[r2SCAN] intermetallic TaMnCoAl (F-43m): bulk modulus = 228 GPa
[PET-OMat-S (machine-learned potential)] intermetallic HfTiPdCu (P4mm): bulk modulus = 133 GPa
[PET-OMAD-S+D3(BJ) (machine-learned potential)] ordered Cs2Te2.5Se0.5 (Cm): bulk modulus = 21 GPa
[MACE-MPA-0 (machine-learned potential)] intermetallic Nb8Ni3Pt (I4mm): bulk modulus = 194 GPa
[PBEsol] hafnium manganese nitride Hf3MnN (Cmcm): bulk modulus = 188 GPa
[MACE-MPA-0 (machine-learned potential)] intermetallic BaIr2GaSn (P4/nmm): bulk modulus = 92 GPa
[PET-OMat-S (machine-learned potential)] intermetallic Ta3VCr2Co2 (I4mm): bulk modulus = 207 GPa
[PET-OMAD-S (machine-learned potential)] magnesium hafnium arsenide MgHfAs2 (R3m): bulk modulus = 80 GPa
[PBEsol] CaFeSn3 (I4mm): bulk modulus = 62 GPa
[PBEsol] zirconium diselenide (ZrSe2) (Fd-3m): bulk modulus = 37 GPa
[PBEsol] intermetallic Ni6AuZn5 (P2/m): bulk modulus = 177 GPa
[HSE06] LaRhGa4Si2 (P4/mmm): bulk modulus = 101 GPa
[PET-MAD-S 1.6 (machine-learned potential)] B4PAsSb2 (R3m): bulk modulus = 126 GPa
[SevenNet-l3i5 (machine-learned potential)] intermetallic RuPd3Ni2 (P2/m): bulk modulus = 188 GPa
[r2SCAN] MnAg2SiS4 (I-42m): bulk modulus = 65 GPa
[HSE06] MgHg2STeSe (P1): bulk modulus = 48 GPa
[SevenNet-l3i5 (machine-learned potential)] intermetallic MnCo5 (Amm2): bulk modulus = 106 GPa
[PBEsol] TaNb2WMo4 (P2/m): bulk modulus = 252 GPa
[Stillinger-Weber (force field)] zinc cadmium mercury sulfide ZnCd3Hg2S6 (P1): bulk modulus = 65 GPa
[PBEsol] strontium aluminum telluride SrAl2Te4 (P4/nbm): bulk modulus = 28 GPa
[PBEsol] Sc4BBrCl4 (C2/m): bulk modulus = 37 GPa
[PET-OMat-S (machine-learned potential)] Ti5Pt4Pd (P4/mmm): bulk modulus = 176 GPa
[PBEsol] Ru2In3Pb (Fmmm): bulk modulus = 108 GPa
[PET-OMat-S (machine-learned potential)] intermetallic Pt3Ni7 (Pmm2): bulk modulus = 210 GPa
[PET-OMAD-S (machine-learned potential)] silver zinc indium sulfide Ag2ZnIn2S5 (Cm): bulk modulus = 63 GPa
[PBEsol] calcium palladium aluminum silicide CaPdAl2Si (Fmm2): bulk modulus = 92 GPa
[PBEsol] Ti4Ru5Al (P4/mmm): bulk modulus = 230 GPa
[PET-OMat-S (machine-learned potential)] GaAl2Mn3Sc6C3 (C2/m): bulk modulus = 128 GPa
[PET-OMat-S (machine-learned potential)] intermetallic PtZn7Ag (Fmm2): bulk modulus = 91 GPa
[PBEsol] TaIr2RuSi2 (I4mm): bulk modulus = 291 GPa
[r2SCAN] vanadium manganese arsenide VMn2As (Fm-3m): bulk modulus = 259 GPa
[MACE-MPA-0 (machine-learned potential)] lanthanum yttrium lutetium phosphide LaY3LuP5 (Cm): bulk modulus = 87 GPa